Calculated properties

transition-state theory on r2SCAN+rVV10 gives tricarbonyl(trimethylenemethane)ruthenium adsorbed on wurtzite CoO(0001) with 5.7 bridging OH per nm² (a model of native cobalt oxide) (slab cell with a surface area of 1.40 nm²) (remark: not checked against measurements) an Arrhenius activation energy of molecular desorption at 250 °C of 0.57 eV, a log10 of the prefactor of molecular desorption in s⁻¹ at 250 °C of 17.1, a log10 k_des (k_des in s⁻¹) for desorption of the intact molecule at 150 °C of 10.3, a log10 k_des (k_des in s⁻¹) for desorption of the intact molecule at 250 °C of 11.6, a log10 k_des (k_des in s⁻¹) for desorption of the intact molecule at 350 °C of 12.4 and a log10 k_des (k_des in s⁻¹) for desorption of the intact molecule at 450 °C of 13.1. transition-state theory on ωB97M-V//r2SCAN+rVV10 gives HfCl4 adsorbed on a full inhibitor layer of trimethoxy(phenyl)silane (bound by SiPh(OMe)3 + H* → SiC8H11O2* + CH4O; 2.1 per nm²), less one molecule per cell, on OH-terminated amorphous SiO₂ (4.1 OH nm⁻²) (slab cell with a surface area of 1.45 nm²) (remark: not checked against measurements; one patch of a glass that a learned potential made; the reference layer relaxed to a lower form; the slab has a lower form; with estimated vibrations) an Arrhenius activation energy of molecular desorption at 250 °C of 1.44 eV, a log10 k_des (k_des in s⁻¹) for desorption of the intact molecule at 150 °C of 0.4, a log10 k_des (k_des in s⁻¹) for desorption of the intact molecule at 250 °C of 3.7 and a log10 k_des (k_des in s⁻¹) for desorption of the intact molecule at 350 °C of 5.9. transition-state theory on optB88-vdW//r2SCAN+rVV10 predicts that (cyclopentadienyl)tris(dimethylamido)hafnium adsorbed on a full inhibitor layer of C6H6 (bound by C6H6 → C6H6*; 2.5 per nm²) on clean Ru(0001) surface (slab cell with a surface area of 1.57 nm²) (remark: not checked against measurements; with estimated vibrations) has an Arrhenius activation energy of molecular desorption at 250 °C of 0.84 eV, a log10 k_des (k_des in s⁻¹) for desorption of the intact molecule at 150 °C of 9.1, a log10 k_des (k_des in s⁻¹) for desorption of the intact molecule at 250 °C of 11.0 and a log10 k_des (k_des in s⁻¹) for desorption of the intact molecule at 350 °C of 12.3. transition-state theory on optB88-vdW//r2SCAN+rVV10 gives MoCl5 adsorbed on a full inhibitor layer of butylamine (bound by BuNH2 → C4H10N* + ½ H2; 6.1 per nm²) on clean W(110) surface (slab cell with a surface area of 1.48 nm²) (remark: not checked against measurements; each molecule is taken to wait as the bound ion; the adsorbed precursor is ionized, so this holds only at about one per cell; with estimated vibrations) an Arrhenius activation energy of molecular desorption at 400 °C of 1.39 eV, a log10 k_des (k_des in s⁻¹) for desorption of the intact molecule at 250 °C of 3.4, a log10 k_des (k_des in s⁻¹) for desorption of the intact molecule at 400 °C of 6.4 and a log10 k_des (k_des in s⁻¹) for desorption of the intact molecule at 550 °C of 8.3. transition-state theory on HSE06-D3(BJ)//r2SCAN+rVV10 gives (ethylcyclopentadienyl)(pyrrolyl)ruthenium adsorbed on hydroxylated m-ZrO₂(1̄11), bridging OH coverage 4.5 nm⁻² (slab cell with a surface area of 1.33 nm²) (remark: not checked against measurements) an Arrhenius activation energy of molecular desorption at 250 °C of 1.74 eV, a log10 k_des (k_des in s⁻¹) for desorption of the intact molecule at 150 °C of -2.1, a log10 k_des (k_des in s⁻¹) for desorption of the intact molecule at 250 °C of 1.9, a log10 k_des (k_des in s⁻¹) for desorption of the intact molecule at 350 °C of 4.6 and a log10 k_des (k_des in s⁻¹) for desorption of the intact molecule at 450 °C of 6.5. transition-state theory on r2SCAN+rVV10 gives HfCl4 adsorbed on bare Cu(110) (1.08 nm² cell) an Arrhenius activation energy of molecular desorption at 250 °C of 2.46 eV, a log10 of the prefactor of molecular desorption in s⁻¹ at 250 °C of 17.4, a log10 k_des (k_des in s⁻¹) for desorption of the intact molecule at 150 °C of -12.0, a log10 k_des (k_des in s⁻¹) for desorption of the intact molecule at 250 °C of -6.3, a log10 k_des (k_des in s⁻¹) for desorption of the intact molecule at 350 °C of -2.5 and a log10 k_des (k_des in s⁻¹) for desorption of the intact molecule at 450 °C of 0.2. transition-state theory on rev-vdW-DF2//r2SCAN+rVV10 gives WCl5 adsorbed on a full inhibitor layer of aniline (bound by aniline → C6H6N* + ½ H2; 4.5 per nm²), less one molecule per cell, on bare TiN(100) slab (slab cell with a surface area of 1.78 nm²) (remark: not checked against measurements; the adsorbed precursor is ionized, so this holds only at about one per cell; with estimated vibrations) an Arrhenius activation energy of molecular desorption at 400 °C of 0.71 eV, a log10 k_des (k_des in s⁻¹) for desorption of the intact molecule at 250 °C of 10.1, a log10 k_des (k_des in s⁻¹) for desorption of the intact molecule at 400 °C of 11.7 and a log10 k_des (k_des in s⁻¹) for desorption of the intact molecule at 550 °C of 12.6. transition-state theory on rev-vdW-DF2//r2SCAN+rVV10 gives MoCl5 adsorbed on a full inhibitor layer of (dimethylamino)trimethylsilane (bound by SiMe3(NMe2) → SiC3H9* + C2H6N*; 1.3 per nm²), less one molecule per cell, on pristine C54-TiSi₂(001) (slab cell with a surface area of 1.57 nm²) (remark: not checked against measurements; the inhibitors move aside, over an unknown barrier; the slab has a lower form; with estimated vibrations) an Arrhenius activation energy of molecular desorption at 400 °C of 7.11 eV, a log10 k_des (k_des in s⁻¹) for desorption of the intact molecule at 250 °C of -49.1, a log10 k_des (k_des in s⁻¹) for desorption of the intact molecule at 400 °C of -33.8 and a log10 k_des (k_des in s⁻¹) for desorption of the intact molecule at 550 °C of -24.2. transition-state theory on ωB97M-V//r2SCAN+rVV10 gives tricarbonyl(2,3-dimethylbutadiene)ruthenium adsorbed on OH-terminated amorphous TiO₂ (4.1 OH nm⁻²) (slab cell with a surface area of 1.46 nm²) (remark: not checked against measurements; its electronic state is in doubt; one patch of a glass that a learned potential made) an Arrhenius activation energy of molecular desorption at 250 °C of 0.95 eV, a log10 k_des (k_des in s⁻¹) for desorption of the intact molecule at 150 °C of 6.8, a log10 k_des (k_des in s⁻¹) for desorption of the intact molecule at 250 °C of 9.0, a log10 k_des (k_des in s⁻¹) for desorption of the intact molecule at 350 °C of 10.5 and a log10 k_des (k_des in s⁻¹) for desorption of the intact molecule at 450 °C of 11.5. transition-state theory on r2SCAN+rVV10 predicts that methoxytrimethylsilane adsorbed on OH-terminated amorphous HfO₂ (6.7 OH nm⁻²) (slab cell with a surface area of 1.19 nm²) (remark: not checked against measurements; one patch of a glass that a learned potential made) has an Arrhenius activation energy of molecular desorption at 250 °C of 1.16 eV, a log10 of the prefactor of molecular desorption in s⁻¹ at 250 °C of 18.8, a log10 k_des (k_des in s⁻¹) for desorption of the intact molecule at 150 °C of 4.9, a log10 k_des (k_des in s⁻¹) for desorption of the intact molecule at 250 °C of 7.6, a log10 k_des (k_des in s⁻¹) for desorption of the intact molecule at 350 °C of 9.4 and a log10 k_des (k_des in s⁻¹) for desorption of the intact molecule at 450 °C of 10.6. transition-state theory on HSE06-D3(BJ)//r2SCAN+rVV10 gives (cyclopentadienyl)trimethoxohafnium adsorbed on a full inhibitor layer of acetic acid (bound by AcOH + NH2* → C2H3O2* + NH3; 4.3 per nm²), less one molecule per cell, on amorphous Si₃N₄ film surface with NH₂ and NH site densities of 4.3 and 4.3 nm⁻², respectively (slab cell with a surface area of 1.16 nm²) (remark: not checked against measurements; one patch of a glass that a learned potential made; the slab has a lower form; with estimated vibrations) an Arrhenius activation energy of molecular desorption at 250 °C of 0.90 eV, a log10 k_des (k_des in s⁻¹) for desorption of the intact molecule at 150 °C of 7.6, a log10 k_des (k_des in s⁻¹) for desorption of the intact molecule at 250 °C of 9.7 and a log10 k_des (k_des in s⁻¹) for desorption of the intact molecule at 350 °C of 11.1. transition-state theory on HSE06-D3(BJ)//r2SCAN+rVV10 gives HfCl4 adsorbed on a full inhibitor layer of acetylacetone (enol) (bound by Hacac + OH* → C5H7O2* + H2O; 3.6 per nm²) on OH-terminated amorphous Al₂O₃ (7.2 OH nm⁻²) (slab cell with a surface area of 1.11 nm²) (remark: not checked against measurements; one patch of a glass that a learned potential made; the slab has a lower form; with estimated vibrations) an Arrhenius activation energy of molecular desorption at 250 °C of 1.61 eV, a log10 k_des (k_des in s⁻¹) for desorption of the intact molecule at 150 °C of -2.1, a log10 k_des (k_des in s⁻¹) for desorption of the intact molecule at 250 °C of 1.6 and a log10 k_des (k_des in s⁻¹) for desorption of the intact molecule at 350 °C of 4.0. transition-state theory on r2SCAN+rVV10 predicts that MoCl5 adsorbed on a full inhibitor layer of trimethoxy(propyl)silane (bound by Si(nPr)(OMe)3 → SiC5H13O2* + CH2O* + ½ H2; 2.0 per nm²), less one molecule per cell, on bare Mo(110) (1.54 nm² cell) (remark: not checked against measurements; with estimated vibrations) has an Arrhenius activation energy of molecular desorption at 400 °C of 7.14 eV, a log10 of the prefactor of molecular desorption in s⁻¹ at 400 °C of 18.1, a log10 k_des (k_des in s⁻¹) for desorption of the intact molecule at 250 °C of -50.7, a log10 k_des (k_des in s⁻¹) for desorption of the intact molecule at 400 °C of -35.4 and a log10 k_des (k_des in s⁻¹) for desorption of the intact molecule at 550 °C of -25.7. transition-state theory on HSE06-D3(BJ)//r2SCAN+rVV10 gives tetraisopropoxohafnium adsorbed on OH-terminated amorphous Ta₂O₅ (4.7 OH nm⁻²) (slab cell with a surface area of 1.27 nm²) (remark: not checked against measurements; one patch of a glass that a learned potential made; the adsorbed molecule has a nearly broken bond; the slab has a lower form) an Arrhenius activation energy of molecular desorption at 250 °C of 2.73 eV, a log10 k_des (k_des in s⁻¹) for desorption of the intact molecule at 150 °C of -7.5, a log10 k_des (k_des in s⁻¹) for desorption of the intact molecule at 250 °C of -1.3, a log10 k_des (k_des in s⁻¹) for desorption of the intact molecule at 350 °C of 2.9 and a log10 k_des (k_des in s⁻¹) for desorption of the intact molecule at 450 °C of 5.9.